First-principles data

Al2PAs in R3m was studied in r²SCAN+D4, where its wavenumber of the lowest-lying optical phonon at the Brillouin zone centre (negative if imaginary) equals 95.68 cm-1.
Within SevenNet-0 (machine-learned potential), NbP (niobium monophosphide) in P-6m2 is found to have a wavenumber of the lowest-lying optical phonon at the Brillouin zone centre (negative if imaginary) of 253.4 cm-1.
Within MACE-MPA-0 (machine-learned potential), CdZnSeTe in R3m (under biaxial strain of +1.2% in the (10-10) plane) is found to have a wavenumber of the lowest-lying optical phonon at the Brillouin zone centre (negative if imaginary) of 36.42 cm-1.
Within MACE-MPA-0 (machine-learned potential), Sc2GaN3 in P-3m1 (under biaxial strain of -2.25% in the (0001) plane) is found to have a wavenumber of the lowest-lying optical phonon at the Brillouin zone centre (negative if imaginary) of 115.0 cm-1.
Within PET-OMat-S (machine-learned potential), Ta3Hf5Si8 in Pmm2 is found to have a wavenumber of the lowest-lying optical phonon at the Brillouin zone centre (negative if imaginary) of -77.04 cm-1.
Within EAM (force field), D022 tantalum trialuminide in I4/mmm (-1% axial strain in the [110] direction) is found to have a wavenumber of the lowest-lying optical phonon at the Brillouin zone centre (negative if imaginary) of 108.1 cm-1.
GeHf5N8 in Pm was studied in MACE-MPA-0 (machine-learned potential), where its wavenumber of the lowest-lying optical phonon at the Brillouin zone centre (negative if imaginary) equals 74.43 cm-1.
Ni2MnGe in Fm-3m (in the unit cell of Ni2MnSn) was studied in CHGNet 0.3.0 (machine-learned potential), where its wavenumber of the lowest-lying optical phonon at the Brillouin zone centre (negative if imaginary) equals -105.5 cm-1.
Pb2HfNbO6 in P4/mmm was studied in SevenNet-0 (machine-learned potential), where its wavenumber of the lowest-lying optical phonon at the Brillouin zone centre (negative if imaginary) equals -81.14 cm-1.
RuO2 in P42/mnm (+1% uniaxial strain along [001], other dimensions held) was studied in PET-MAD-S 1.6 (machine-learned potential), where its wavenumber of the lowest-lying optical phonon at the Brillouin zone centre (negative if imaginary) equals 178.8 cm-1.
Within PET-OMAD-S (machine-learned potential), HfPtPd2Ge2 in P2/m is found to have a wavenumber of the lowest-lying optical phonon at the Brillouin zone centre (negative if imaginary) of 38.38 cm-1.
Within MACE-MPA-0 (machine-learned potential), AsNbS4 in I-4 is found to have a wavenumber of the lowest-lying optical phonon at the Brillouin zone centre (negative if imaginary) of -44.42 cm-1.
α-quartz silicon dioxide (under an applied pressure of 10 GPa) was studied in DFT (PBE), where its wavenumber of the lowest-lying optical phonon at the Brillouin zone centre (negative if imaginary) equals 148.2 cm-1.
GeSi5 in I-4m2 was studied in DFT (PBEsol), where its wavenumber of the lowest-lying optical phonon at the Brillouin zone centre (negative if imaginary) equals 108.4 cm-1.
Within DFT (PBEsol), Y2PF3 in Cmmm (under an applied pressure of 6 GPa) (remark: doubtful: two programs disagree under PBEsol) is found to have a wavenumber of the lowest-lying optical phonon at the Brillouin zone centre (negative if imaginary) of -99.07 cm-1.
Within PET-OMAD-S (machine-learned potential), Pb3Ge5 in Pm is found to have a wavenumber of the lowest-lying optical phonon at the Brillouin zone centre (negative if imaginary) of 31.19 cm-1.